DFT results

Mn₂CoSb (F4̄3m, #216), (110) facet, thickness t = 8.3 Å | vdW-DF-cx (remark: doubtful: the run may have ended in a false, metastable or unconverged electronic or spin state) | net spin moment 1.64 μ_B/atom
SrLaNiO4 (I4mm) | r2SCAN | net spin moment 0.14 μ_B/atom
CuHgO₂ (C2/m, #12), (010) facet, thickness t = 6.0 Å | r2SCAN | net spin moment 0.00 μ_B/atom
MnFe₃Ni (I4mm, #107), (100) facet, thickness t = 9.7 Å | r2SCAN | net spin moment 2.64 μ_B/atom
Pb2FeBiO6 (C2/m), (010) surface, 5.7 Å film | r2SCAN (remark: not the ground state) | net spin moment 0.30 μ_B/atom
HfZrVS6 (R3), sheet, 2 layers | PBEsol+SOC | net spin moment 0.11 μ_B/atom
FeRh₂Co (I4̄m2, #119), (100) facet, thickness t = 7.3 Å | PBEsol | net spin moment 1.29 μ_B/atom
Mn₂GeSe₄ (I4̄2m, #121), (101) facet, thickness t = 15.2 Å | HSE06 (remark: not the ground state) | net spin moment 1.43 μ_B/atom
HfVAu₄ (P4/mmm, #123), (101) facet, thickness t = 9.6 Å | r2SCAN | net spin moment 0.42 μ_B/atom
MgVN2 (R-3m), (11-20) surface, 5.8 Å film | r2SCAN+SOC | net spin moment 0.25 μ_B/atom
WIrCo2 (Cmcm), (110) surface, 9.1 Å film | mBEEF | net spin moment 0.65 μ_B/atom
NiCu3Al (Cm) | PBEsol | net spin moment 0.03 μ_B/atom
TaMn₂Ge (Fm3̄m, #225) | r2SCAN | net spin moment 1.30 μ_B/atom
V₃Mn₂Co (P4/mmm, #123), (110) facet, thickness t = 8.1 Å | optPBE-vdW | net spin moment 0.06 μ_B/atom
PtNi8 (I4/mmm), (100) surface, 3.7 Å film | r2SCAN (remark: doubtful) | net spin moment 0.80 μ_B/atom
MnPdNiGa (I4̄m2, #119), (100) facet, thickness t = 9.5 Å | r2SCAN | net spin moment 1.16 μ_B/atom